Simulation summary

β-gallium oxide, technetium replacing gallium, charge +2, spin 1, on the Ga site with 6 O at a mean 2.00 Å, about C1 symmetry, nucleus: Ga with 6 O at 1.91 to 2.18 Å, 3.17 Å from the atom with the most spin
functional: PBEsol on HSE06 geometries
remark: the isotropic part lacks core polarization
isotropic hyperfine parameter a(⁶⁹Ga): 48.1 MHz
b(⁶⁹Ga) (axial hf term, A∥ = a + 2b): 1.68 MHz

Al3Hf in I4/mmm, 0.2 at.% excess Al, D022 structure
functional: RPBE + transition-state theory with r2SCAN vibrations
remark: the same calculation in r2SCAN missed its lab check on diffusion in compounds; a lower path may exist
diffusion activation energy Q in the c direction at 300 °C for net transport of entire formula units (not tracer diffusion): 4.38 eV
base-10 logarithm of the formula-unit diffusion coefficient for net, non-tracer transport parallel to c, in cm²/s, at 100 °C: -60.0
base-10 logarithm of the formula-unit diffusion coefficient for net, non-tracer transport parallel to c, in cm²/s, at 300 °C: -39.5
base-10 logarithm of the formula-unit diffusion coefficient for net, non-tracer transport parallel to c, in cm²/s, at 400 °C: -33.8

tungsten mononitride in Pm-3m, no. 221, bismuth incorporated on the tungsten sublattice (Bi_W)
functional: RPBE on r2SCAN geometries
remark: not checked against measurements
solution energy of Bi relative to bulk Bi and bulk W: 6.21 eV

m-ZrO2(-111) fluorinated to 18.0 F per nm², reaction Zr(CH3COO)3* + F* → Zr vacancy + ZrF(CH3COO)3(g) at a top Zr atom (originally bonded to 6 F; already out on the surface, 6.4 Å from its lattice site), in a rebuilt form of the surface, 1.33 nm² cell
functional: ωB97M-V//r2SCAN+rVV10
remark: not checked against measurements; includes a rearrangement of the surface; the surface has many rebuilt forms, and lower ones may exist; the surface is metastable, as it has a lower form
desorption energy of the volatile etch product: 4.55 eV

AlH(CH3)2* → AlH(CH3)* + CH3* on Al-terminated Al3Ti(110) with 17.1 preadsorbed Al atoms/nm², 1.4 nm² cell
functional: harmonic transition-state theory on r2SCAN+rVV10//rev-vdW-DF2
remark: the same calculation in rev-vdW-DF2 missed its lab check on clean surfaces' barriers; the barrier may be too high, as the path starts above the reactants' lowest state
log10 of the forward rate coefficient in s⁻¹ at 200 °C: 8.8
log10 of the forward rate coefficient in s⁻¹ at 300 °C: 9.3
log10 of the forward rate coefficient in s⁻¹ at 400 °C: 9.7
log10 of the reverse rate coefficient in s⁻¹ per surface site at 300 °C, for unit coverages of the reacting species: 10.1
log10 of the fraction of gas-phase collisions with the surface that lead to reaction at 300 °C: 0.0

C_O near the a-HfO2/a-InGa3Zn2O8 interface, 6.8 Å into the amorphous InGa3Zn2O8 from interface 2
functional: HISS
remark: one site in one model; a metastable level in HSE06; the glass itself may hold the carrier; the same calculation in HSE06 missed its lab check
Fermi level above the amorphous InGa3Zn2O8 VBM at which charge states 0 and -1 have equal formation energy: 3.26 eV

hydroxylated (001) surface of anatase TiO2 with 4.7 terminal OH groups per nm², C atom (bonded to H, C and N; 1.2 Å above the adsorbate-free surface's top heavy atom) of intact adsorbed imidazole, coverage 0.78 per nm²
functional: PBEsol ΔSCF on r2SCAN+rVV10 geometries
remark: the real surface's full reconstruction is left out
C 1s BE (vs. E_vac of the adsorbate-free surface, one-point calibration to experiment): 291.13 eV

P-doped silica glass (PSG, atomic P/Si = 1/8, Si32P4O74 supercell), reaction P=O + HCl → P(Cl)-OH of one molecule with one P=O bond, at the bond with the lowest transition state found
functional: PBE0-D3(BJ) on r2SCAN+rVV10 geometries
remark: barely checked against measurements; the glass is a bond-switching model; probably about 0.2 eV too low, to judge by coupled cluster on molecules
reaction barrier measured from the molecule's most stable state beside the bond: 1.15 eV

m-zirconium dioxide, complex of strontium incorporated on the zirconium sublattice and niobium incorporated on the zirconium sublattice (Sr_Zr–Nb_Zr), charge 0, spin 1/2, about C1 symmetry, nucleus: Sr with 7 O at 2.34 to 2.47 Å, part of the defect, 2.38 Å from the atom with the most spin
functional: HSE
remark: this charge is never the stable one; the sign means little, as η is near 1
C_Q(⁸⁷Sr): -64.1 MHz
EFG asymmetry parameter η: 0.94

substitutional La at the Ta site in an amorphous SiO2 stack between TaN(001) electrodes with 4.0 extra O/nm², in the electrode's outer plane at interface 1, at a site bonded to 5 N + 1 O, 8.0×10¹³ per cm²
functional: GGA-PBEsol
remark: one site in one model; includes another atom's leaving its site; not checked against measurements
formation energy at the electrode's Fermi level (against double hcp La and bcc Ta): -2.51 eV

gaseous hexafluorobutadiene (C4F6), F atom (bonded to C; F-C 1.35 Å; one of 2 alike), isolated molecule
functional: all-electron r2SCAN ΔSCF on r2SCAN+rVV10 geometries
F 1s BE shift (reference: F attached to H in HF vapor): -0.61 eV

amorphous gallium zinc oxide with an atomic Ga:Zn ratio of 5:1, Ga atom (neighbours O at 1.77, 1.85, 1.89 and 1.94 Å; nearest metal Ga at 2.79 Å; 2.57 Å from the defect) at an O vacancy (charge +2; the missing O was bonded to 3 Ga; nearest metals Ga at 1.6 Å, Ga at 2.2 Å, Ga at 2.6 Å, Ga at 3.3 Å and Ga at 3.4 Å)
functional: r²SCAN
remark: not checked against measurements; a learned potential made the glass; includes a lasting rearrangement of the glass; without the cell's charged background, about 0.2 eV higher per unit of positive charge; with the core hole its sign may differ
initial-state ΔBE(Ga 1s) vs. the Ga mean in the defect-free film: 0.33 eV
Ga 1s binding energy shift without final-state effects, relative to the same atom in the absence of the defect: -0.33 eV